At the r²SCAN+rVV10 level, the (100) surface of SrAgBi [Pnma] shows an E_surf of 0.81 J m-2.
According to vdW-DF3-opt2, Al2 As1 Mg1 Sb1 Se4 [No. 166] has a volume per atom of 25.2 A^3/atom.
According to r²SCAN+rVV10, the (101) surface of Th4AuAs3 [Cmcm] has a work function of 3.19 eV.
According to r²SCAN+DMFT at 600 K with a fixed double counting, paramagnetic, Al1 Mn12 Nb3 Sn2 Ti6 [No. 164] (double counting: fixed, bands: r2scan, kelvin: 600) has a charge gap of the paramagnetic DMFT solution of 0.0 eV and a largest equal-time local moment ⟨m_z²⟩^(1/2) from dynamical mean-field theory (DMFT) of 2.37 μ_B.
At the r²SCAN+U level, Cu1 Mn2 O3 [No. 2] shows a volume per atom of 11.7 A^3/atom.
According to r²SCAN+rVV10, Al1 Cd1 F7 Sr1 [No. 61] has a volume per atom of 12.3 A^3/atom.
At the r²SCAN+U level, Mn4Al2B4PoO12 [I-42m] shows a crystallographic density Dx of 4.25 g/cm^3 and a decomposition energy (negative if stable) of -12 meV atom⁻¹.
As measured, MnTi2O4 (spinel, Fd-3m) has a density of 4.48 g/cm³ (X-ray density). According to r²SCAN+U, MnTi2O4 [P41] has a crystallographic density Dx of 4.39 g/cm^3 and a decomposition energy (negative if stable) of -3 meV atom⁻¹.
According to r²SCAN, C2 Mg1 Y2 [No. 139] has an enthalpy of formation of -0.20 eV atom⁻¹.
According to r²SCAN, Mo1 N4 W1 [No. 51] has an enthalpy of formation of -0.39 eV atom⁻¹.
According to r²SCAN+U, Al1 Mn6 O16 V1 [No. 69] (remark: the magnetic order is undecided) has a highest magnetic moment on any atom of 2.55 μ_B, a saturation magnetic polarisation Js of 0.31 T and a magnetic energy difference ΔE = E_other − EFM (lowest-energy other order) of -23 meV per magnetic atom.
At the r²SCAN+U level, Fe2 Mo1 O6 [No. 194] shows a spin-spiral stabilization energy relative to the most stable collinear configuration of 10.0 meV per magnetic atom, a spin-spiral rotation angle per unit length of 362 ° per nm, a spin-spiral period length 2π/q of 10 angstrom and a canting angle from collinear alignment of the spin spiral's closest spins that rotate relative to each other of 61 °.
According to r²SCAN, Ba1 Ga5 Ti3 [No. 123] has a volume per atom of 20.4 A^3/atom.
According to r²SCAN, Ac2 O5 Pd2 [No. 46] has a total magnetic moment per atom of 0.00 μB per atom.
At the HSE level, Co1 Ga2 O6 Pt1 [No. 73] shows a calculated band gap Eg of 2.63 eV.
According to r²SCAN, Al1 B4 Ti1 [No. 71] has a total magnetic moment per atom of 0.00 μB per atom.
At the r²SCAN level, ZrSnF8 [P42/m] shows a crystallographic density Dx of 3.30 g/cm^3, a decomposition energy (negative if stable) of 38 meV atom⁻¹ and an atomization energy per atom of 4.89 eV atom⁻¹.
According to r²SCAN, Mn8 Si1 [No. 139] has a highest magnetic moment on any atom of 3.46 μ_B, a saturation magnetic polarisation Js of 0.00 T and a modulus of the electron spin polarization P(EF) of 0.00 %.
At the r²SCAN level, Mn1 S3 Sr2 [No. 62] shows a total magnetic moment per atom of 0.00 μB per atom.
According to r²SCAN, Ba2OsO3N [Cmcm] has a bulk modulus B0 of 129 GPa.
At the r²SCAN level, Cu3Zn2Ga3S8 [P-4] shows a crystallographic density Dx of 4.34 g/cm^3, a decomposition energy (negative if stable) of 3 meV atom⁻¹ and an atomization energy per atom of 3.70 eV atom⁻¹.
At the r²SCAN level, Bi6 O12 Tc1 [No. 2] shows an enthalpy of formation of -1.33 eV atom⁻¹.
At the r²SCAN+rVV10 level, Sb3SeS3 [P-1] shows a total magnetic moment per atom of 0.00 μB per atom.
At the G0W0 from HSE06 level, LiZn2O2F [Cmc21] shows a minimum direct G0W0 band gap (HSE06 starting point) of 5.12 eV and a G0W0 offset of the lowest direct gap above the band gap (HSE06 starting point) of 0.05 eV.
According to r²SCAN+rVV10, MnNi2Bi [Fm-3m] has a highest magnetic moment on any atom of 3.96 μ_B, a saturation magnetic polarisation Js of 0.89 T, a modulus of the electron spin polarization P(EF) of 24 % and a magnetic energy difference ΔE = E_other − EFM (lowest-energy other order) of 21 meV per magnetic atom.
According to r²SCAN, η-carbide Nb4Ni2C has a shear modulus of elasticity of 97 GPa and an elastic modulus (E) of 254 GPa.
At the r²SCAN+rVV10 level, Pd2 S1 [No. 18] (spin-unpolarized) shows an enthalpy of formation of -0.28 eV atom⁻¹.
At the r²SCAN level, Al3 Co4 Ge1 [No. 229] shows a total magnetic moment per atom of 0.00 μB per atom.
According to r²SCAN, ZrTi2Ni3As [Pmmn] has a crystallographic density Dx of 7.36 g/cm^3, a decomposition energy (negative if stable) of 59 meV atom⁻¹, an atomization energy per atom of 5.23 eV atom⁻¹ and a N(EF) of 0.51 per eV per atom.
According to r²SCAN+rVV10, Cu1 F4 Sc2 Te2 [No. 38] has an enthalpy of formation of -2.68 eV atom⁻¹.
According to a learned potential, on a structure that the potential relaxed and DFT didn't, Pt2 Se4 Zr1 [No. 12] has a MLIP-relaxed volume (no DFT relaxation) of 20.57 A^3/atom, a MLFF formation energy E_form of the MLFF-optimised structure without DFT re-optimisation of -0.589 eV atom⁻¹ and a ΔE_MLIP vs. competing phases (MLIP-relaxed, not DFT-relaxed) of 276 meV atom⁻¹.
At the r²SCAN level, CaCuSeF [P4/nmm] shows a total magnetic moment per atom of 0.00 μB per atom.